Calculated properties

hydroxylated α-Al2O3(1-102) with terminal and bridging OH densities of 4.1 and 4.1 nm⁻², band of the O-H stretch of hydrogen-bonded OH bonded to three Al (the higher in wavenumber of 2 such; one mode per cell) at the reacting site after the step O-H* + HfCl4 → O-HfCl3* + HCl, in-plane cell area of 1.2 nm² by r²SCAN+rVV10 (remark: the product may have lower forms) => mean bond length ⟨r⟩ of the stretching bonds 1.018 Å, interatomic force constant along the bond axis, from the Cartesian Hessian 27.2 eV/Å², hydrogen-bonding distance r(H···O) 1.61 Å
β-Si3N4(0001) (NH2: 6.0 nm⁻², NH: 6.0 nm⁻²), band of the antisymmetric Mo-F stretch of F bonded to Mo (mixed with the torsion of NH2 bonded to Si; one mode per cell) at the reacting site after the step N-MoF5* + NH3 → N-MoF4(NH2)* + HF (earlier: MoF6 binds at N-H and loses F as HF; one surface proton had also moved), in-plane cell area of 1.5 nm² by PBEsol (remark: the product may have lower forms) => mean bond length ⟨r⟩ of the stretching bonds 1.969 Å